formula, symmetry, theory, result
CsMnAs, P4/nmm, r2SCAN+rVV10, first-neighbor distance r(Mn–As) 2.60 Å; first-neighbor distance r(Cs–As) 3.54 Å
InZrS2, "P-3m1, #164", r2SCAN meta-GGA, first-neighbor distance r(Zr–S) 2.58 Å; first-neighbor distance r(In–S) 3.35 Å
YbZnN, "P4/nmm, #129", r2SCAN meta-GGA, first-neighbor distance r(Zn–N) 2.00 Å; first-neighbor distance r(Yb–N) 2.31 Å
Sc2ZrTiO, "P4/mmm, #123", r2SCAN meta-GGA, first-neighbor distance r(Sc–O) 2.18 Å; first-neighbor distance r(Zr–O) 2.32 Å; first-neighbor distance r(Zr–Ti) 3.09 Å
Rb2ZrAt6, Fm-3m, r2SCAN+rVV10, first-neighbor distance r(Zr–At) 2.96 Å; first-neighbor distance r(Rb–At) 4.17 Å
Rb2PbPu3O12, "R-3m, #166", r2SCAN meta-GGA, first-neighbor distance r(Pu–O) 1.82 Å; first-neighbor distance r(Pb–O) 2.80 Å; first-neighbor distance r(Rb–O) 2.84 Å
Nb2W3Mo, "Imma, #74", r2SCAN meta-GGA, first-neighbor distance r(W–Mo) 2.74 Å; first-neighbor distance r(Nb–W) 2.77 Å
LaMnFeO5, "Pbam, #55", r2SCAN+U, first-neighbor distance r(Mn–O) 1.91 Å; first-neighbor distance r(Fe–O) 1.93 Å; first-neighbor distance r(La–O) 2.43 Å